Simulation summary

[r2SCAN on r2SCAN+rVV10 geometries] bare Mo(110) slab, C atom (in CH3; bonded to 3 H, and to 3 Mo of the surface) of the adsorbed product of the step SiMe3* → SiMe2* + Me* (earlier: SiMe3(NMe2) dissociates at its bond to NMe2), adsorbate coverage of 0.89 per nm² (remark: the product may have lower forms): Bader charge of C (ground state) = -0.57 e, Bader charge of C (with the core hole, counting its charge) = -1.28 e, adsorbate's gain of Bader electrons with the core hole (which overstates the charge transfer) = 0.66
[HSE] Si dangling bond (backed by three Si) near the interface of HfO2/nitrided SiO2 on Si(001), 1.1 Å into the Si from interface 1, the upper (001) face of Si against SiO2, Fermi level at the VBM of Si, against H2 molecules (remark: one site in one model; not checked against measurements): formation energy from the H-passivated site (charge +1) = 0.31 eV, formation energy from the H-passivated site (charge 0) = 0.71 eV, formation energy from the H-passivated site (charge -1) = 1.44 eV
[PBE0-D3(BJ)//ωB97X-D3(BJ)] gas-phase dissociative electron attachment e⁻ + VMe → V⁻ + CH3 (remark: not checked against measurements): thermochemical threshold energy at 0 K = 1.84 eV
[RPA+rSE@PBEsol//r2SCAN+rVV10] EtSH adsorbed on Si(100)-(2×1), with one Cl on each dimer atom, coverage 0.85 per nm², intact (remark: not checked against measurements): adsorption energy (negative if bound) = -0.27 eV
[transition-state theory on r2SCAN+rVV10] amorphous phase of Zr2Al2O7, reaction Al-O + NH3 → Al-NH2 + H-O of one molecule with one Al-O bond, for cleavage of one typical Al–O bond of length 1.96 Å, Al center bound to 5 O, departing O bound to 1 Al and 2 Zr, angles at O of 102° and 139° to the bond (remark: not checked against measurements; a learned potential made the glass; other bonds change too; the search is unsure in glasses with a metal; the attacked bond doesn't fully break; no tunnelling or back reaction): log10 of the rate constant in s⁻¹ (once the molecule is beside the bond, 400 °C) = 3.6, log10 of the rate per bond in s⁻¹ (in equilibrium with the gas at 1 bar, 400 °C) = -14.7, log10 of the rate constant in s⁻¹ (once the molecule is beside the bond, 900 °C) = 7.7, log10 of the rate per bond in s⁻¹ (in equilibrium with the gas at 1 bar, 900 °C) = -6.6
[harmonic transition-state theory on RPBE//rev-vdW-DF2] surface reaction SiH4(ads) + Cl(ads) → SiH3(ads) + HCl(ads) on Rh(111) bearing 6.0 preadsorbed Cl per nm², surface cell area 1.01 nm² (remark: a pose with a barely broken bond is lower; an adsorbed state may be short-lived; it may split as it lands): log10 of the forward rate constant in s⁻¹ (200 °C, per site at unit coverages) = 7.7, log10 of the forward rate constant in s⁻¹ (300 °C, per site at unit coverages) = 8.7, log10 of the forward rate constant in s⁻¹ (400 °C, per site at unit coverages) = 9.5
[RPA@PBEsol//r2SCAN+rVV10] aniline adsorbed on bare monoclinic HfO2(-111), coverage 0.76 per nm², intact (remark: not checked against measurements): adsorption energy (negative if bound) = -1.64 eV
[optB88-vdW//rev-vdW-DF2] the reaction RhCl(PF3)2* + SiH3* → Rh(PF3)2* + SiH3Cl* on Si-terminated MnP-type RhSi(011) (axes b < a < c) (remark: this method puts whole depositions too far uphill): reaction energy (each species adsorbed separately) = 0.55 eV
[LDA] oxygen-deficient Al-doped rutile TiO2 (2 Ti-site Al and 1 O vacancy in 8 f.u.), stress-free monoclinic cell (Cm), most stable ordering examined, axes of the rutile prototype with a ≤ b, constant-strain values for one domain at 0 K (remark: the same calculation in r2SCAN+rVV10 missed its lab check; a lower form of the rutile cell exists; undoped rutile TiO2 comes out much too soft): mean static permittivity = 43.3, static permittivity along a = 31.3, static permittivity along b = 31.3, static permittivity along c = 67.1
[r2SCAN+rVV10] methylated a-SiO2 (SiOCH model) with 2.8 Si-CH3 and 1.4 OH per nm², reaction O-H* + CoCp(CO)2 → O-Co(CO)2* + CpH (CoCp(CO)2 = dicarbonyl(cyclopentadienyl)cobalt), 1.45 nm² supercell (remark: not checked against measurements; a structure isn't fully relaxed; one patch of a glass that a learned potential made; the slab may have a lower form): reaction energy (from the separated reactants to the separated products) = 1.64 eV, desorption energy of the gaseous product = 0.84 eV
[transition-state theory on optB88-vdW//r2SCAN+rVV10] Cu2O(100) model of the Cu native oxide, with 5.6 bridging OH sites per nm², reaction O-[C4H12NSi]* + MoCl5 → O-MoCl4* + [C4H12NSi]Cl at a full inhibitor layer of bis(dimethylamino)dimethylsilane (bound by SiMe2(NMe2)2 + H* → SiC4H12N* + C2H7N; 1.4 per nm²), less one molecule per cell,, 10 Pa gas pressure, 1.43 nm² cell (remark: not checked against measurements; with estimated vibrations): log10 of the rate constant of the reaction from the adsorbed state in s⁻¹ (400 °C) = -8.2
[harmonic transition-state theory on RPBE//rev-vdW-DF2] CH3CH2CH2CH3* → CH3CH2CH2CH2* + H* on the Al-terminated Al3Ti(110) surface (remark: the reactant is unbound in this method, so this means little): log10 of the forward rate constant in s⁻¹ (200 °C) = -6.3, log10 of the forward rate constant in s⁻¹ (300 °C) = -3.1, log10 of the forward rate constant in s⁻¹ (400 °C) = -0.8